Calculations on a supported W_5 cluster on bare TiC(100) (lowest form found, unreacted with the surface) with PBEsol (remark: the same calculation in r2SCAN+rVV10 missed its lab check; rests on an intact structure that is metastable against reacting with the surface) yield a fragmentation energy, N → 3 + 2 atoms, both fragments adsorbed of 3.72 eV. Calculations on Rh_5 on single-layer MoS2 (lowest form found, unreacted with the surface) with PBEsol (remark: the same calculation in r2SCAN+rVV10 missed its lab check; rests on an intact structure that is metastable against reacting with the surface) yield a fragmentation energy, N → 3 + 2 atoms, both fragments adsorbed of 1.21 eV. Calculations on Rh_5/ZnO(10-10) (wurtzite, bare surface) (lowest form found, unreacted with the surface) with PBEsol (remark: the same calculation in r2SCAN+rVV10 missed its lab check; rests on an intact structure that is metastable against reacting with the surface; the flat form isn't level) yield a fragmentation energy, N → 3 + 2 atoms, both fragments adsorbed of 3.00 eV. With r²SCAN+rVV10, we obtain for a 5-atom Pt cluster on bare β-Mo2N(001) (lowest form found, unreacted with the surface) (remark: this method missed its lab check; rests on an intact structure that is metastable against reacting with the surface; the slab's magnetism may be an artefact; a cluster changed between flat and heaped in this method) a fragmentation energy, N → 3 + 2 atoms, both fragments adsorbed of 2.29 eV. With PBEsol, we obtain for a 5-atom Au cluster on bare Si(100), with buckled dimers (p(2×2)) (lowest form found, unreacted with the surface) (remark: the same calculation in r2SCAN+rVV10 missed its lab check; rests on an intact structure that is metastable against reacting with the surface) a fragmentation energy, N → 3 + 2 atoms, both fragments adsorbed of 0.79 eV. With r²SCAN+rVV10, we obtain for a 5-atom Co cluster on TiN(111) capped by 1 ML O occupying the N sites of the following layer (lowest form found, unreacted with the surface) (remark: this method missed its lab check; rests on an intact structure that is metastable against reacting with the surface; an idealized termination) a fragmentation energy, N → 3 + 2 atoms, both fragments adsorbed of 1.44 eV. With PBEsol, we obtain for a cluster of 5 Ru atoms on a single layer of 1T-HfS2 (lowest form found, unreacted with the surface) (remark: the same calculation in r2SCAN+rVV10 missed its lab check; a much lower form may have been missed; a larger cell may hold a lower, longer shape; rests on an intact structure that is metastable against reacting with the surface) a fragmentation energy, N → 3 + 2 atoms, both fragments adsorbed of 0.73 eV. Calculations on a 5-atom Pd cluster on α-cristobalite SiO2(101) with 4.9 single silanols per nm² (lowest form found, unreacted with the surface) with PBEsol (remark: the same calculation in r2SCAN+rVV10 missed its lab check; may include a change of the surface itself; rests on an intact structure that is metastable against reacting with the surface; a cluster changed between flat and heaped in this method; the flat form isn't level) yield a fragmentation energy, N → 3 + 2 atoms, both fragments adsorbed of 2.37 eV.